Calculated properties

Formula	Method	Remark	Activation barrier relative to the adsorbed reactant [eV]
Ru(C6H6)_ads → Ru_ads + C6H6_ads step on the Al-terminated RuAl(100) surface	optB88-vdW//rev-vdW-DF2	the same calculation in rev-vdW-DF2 missed its lab check; only an estimate, as no saddle converged	1.93